Calculated properties

RPBE predicts that Al at the Σ7 (321)[-111] symmetric tilt grain boundary in bcc Mo (area per solute atom of 0.93 nm²) (remark: the same calculation in r2SCAN missed its lab check) has a ΔE_seg for the most stable segregation site, bulk Mo substitutional reference (negative = attractive) of -0.34 eV.